DFT results

Ta3Sr11O18 in C2/c, No. 15, (100) face by PET-MAD => MLIP molecular adsorption energy of CH4 (MLIP-relaxed structures) -0.55 eV
MnIn4ON4 in Cmc21, (010) surface by PET-MAD => MLIP molecular adsorption energy of CH4 (MLIP-relaxed structures) -0.32 eV